Computed values

When a (001)-oriented surface of LaNi3PdGa in P2/m is calculated with RPBE, the ΔE_O (RPBE) is -1.47 eV, the energy of adsorption of OH (GGA-RPBE) is -1.36 eV and the RPBE adsorption energy of O relative to that of OH is -0.11 eV.
We ran RPBE on a (110)-oriented surface of B2 IrAl and found that its ΔE_O (RPBE) is 0.04 eV, its energy of adsorption of OH (GGA-RPBE) is -0.09 eV and its RPBE adsorption energy of O relative to that of OH is 0.13 eV.
We ran RPBE on the (113) surface of Fe3Pd8 in C2/m and found that its ΔE_O (RPBE) is 0.80 eV.
When the (111) surface of Co3Al3Si4 in Im-3m is calculated with RPBE, the ΔE_O (RPBE) is -1.34 eV, the ΔE_N (RPBE) is -0.75 eV and the nitrogen adsorption energy minus oxygen adsorption energy calculated with the RPBE functional is 0.582 eV.
When a (110)-oriented surface of MnFeCo2 in Fm-3m (slab: large) is calculated with RPBE, the ΔE_O (RPBE) is -0.644 eV.
We ran RPBE on a (110)-oriented surface of FeGe2 in I4/mcm and found that its ΔE_O (RPBE) is 0.26 eV, its ΔE_C (RPBE) is 2.55 eV and its carbon adsorption energy minus oxygen adsorption energy calculated with the RPBE functional is 2.29 eV.
We ran RPBE on a (111)-oriented surface of Cu15Si4 in I-43d and found that its ΔE_O (RPBE) is 0.11 eV, its energy of adsorption of CO (GGA-RPBE) is -0.83 eV and its RPBE adsorption energy of O relative to that of CO is 0.94 eV.
When the (101) surface of Co7Al3 in C2/m is calculated with RPBE, the ΔE_O (RPBE) is -0.06 eV, the ΔE_N (RPBE) is -0.41 eV and the nitrogen adsorption energy minus oxygen adsorption energy calculated with the RPBE functional is -0.351 eV.
When a (010)-oriented surface of Nb5B6 in Cmmm is calculated with RPBE, the ΔE_O (RPBE) is -1.822 eV.
When a (110)-oriented surface of Heusler Fe2MnSi (slab: large) is calculated with RPBE, the ΔE_O (RPBE) is -0.937 eV.
We ran RPBE on a (001)-oriented surface of epsilon-Ag3Sn and found that its ΔE_O (RPBE) is 1.56 eV, its energy of adsorption of CO (GGA-RPBE) is -0.02 eV and its RPBE adsorption energy of O relative to that of CO is 1.58 eV.
We ran RPBE on a (001)-oriented surface of LaZnAl in C2/m and found that its ΔE_O (RPBE) is -1.85 eV, its energy of adsorption of CO (GGA-RPBE) is -0.98 eV and its RPBE adsorption energy of O relative to that of CO is -0.88 eV.
When the (110) surface of Ni2NbAl in Fm-3m is calculated with RPBE, the ΔE_O (RPBE) is -1.57 eV.
When a (001)-oriented surface of CaPtCu4 in Cmmm (slab: large) is calculated with RPBE, the ΔE_O (RPBE) is -0.235 eV.
When a (111)-oriented surface of PdIn2 in Fm-3m is calculated with RPBE (remark: relaxed again to a volume 9% larger than its try's), the ΔE_O (RPBE) is 1.46 eV, the energy of adsorption of CO (GGA-RPBE) is -0.27 eV and the RPBE adsorption energy of O relative to that of CO is 1.725 eV.
We ran RPBE on a (11-20)-oriented surface of Fe6Ga in R-3m (slab: large) and found that its ΔE_O (RPBE) is -0.694 eV.
We ran RPBE on a (211)-oriented surface of La4Sb3 in I-43d and found that its ΔE_O (RPBE) is -3.068 eV.
We ran RPBE on a (010)-oriented surface of Fe5Co in Cmmm and found that its ΔE_O (RPBE) is -0.659 eV.
When a (001)-oriented surface of Sc2Ni6Ge in C2/m is calculated with RPBE, the ΔE_O (RPBE) is -0.36 eV, the energy of adsorption of CO (GGA-RPBE) is -1.90 eV and the RPBE adsorption energy of O relative to that of CO is 1.54 eV.
When Zr5BN4 in I4/m is calculated with RPBE, the ΔE_O (RPBE) is -1.324 eV.
We ran RPBE on a (110)-oriented surface of chalcopyrite BeSnP2 and found that its ΔE_O (RPBE) is 0.06 eV, its ΔE_S (RPBE) is -0.33 eV and its oxygen adsorption energy minus sulfur adsorption energy calculated with the RPBE functional is 0.388 eV.
We ran RPBE on B20 CoSi in P213 (slab: large) (remark: −0.47 eV on another face) and found that its ΔE_O (RPBE) is -0.04 eV.
We ran RPBE on a (010)-oriented surface of Fe3Al3Sn2 in P-1 and found that its ΔE_O (RPBE) is -0.67 eV, its ΔE_N (RPBE) is -0.35 eV and its nitrogen adsorption energy minus oxygen adsorption energy calculated with the RPBE functional is 0.323 eV.
We ran RPBE on a (100)-oriented surface of Hf3ZrC4 in Pm-3m (slab: large) and found that its ΔE_O (RPBE) is 0.05 eV.
When W2Mo3Si3 in Ibam is calculated with RPBE, the ΔE_O (RPBE) is -1.06 eV, the ΔE_C (RPBE) is 1.31 eV and the carbon adsorption energy minus oxygen adsorption energy calculated with the RPBE functional is 2.367 eV.
We ran RPBE on the (210) surface of CeAuZn in Pnma and found that its ΔE_O (RPBE) is -1.99 eV.
When the (10-11) surface of Ni3Se8 in R-3 (slab: large) is calculated with RPBE, the ΔE_O (RPBE) is 1.84 eV.
We ran RPBE on a (10-110)-oriented surface of Ti4MoC5 in R-3m and found that its ΔE_O (RPBE) is 0.245 eV.
When a (111)-oriented surface of AuCu3-type LaSn3 is calculated with RPBE, the ΔE_O (RPBE) is -0.079 eV.
When the (0001) surface of PtIrTe3 in R-3m is calculated with RPBE, the ΔE_O (RPBE) is 1.969 eV, the energy of adsorption of OOH (GGA-RPBE) is 4.11 eV and the RPBE adsorption energy of O relative to that of OOH is -2.14 eV.
When a (001)-oriented surface of Fe6CoAl in P4/mmm is calculated with RPBE, the ΔE_O (RPBE) is -0.77 eV.
We ran RPBE on NaNdPt4 in F-43m (remark: +0.15 eV on another face) and found that its ΔE_O (RPBE) is -0.33 eV.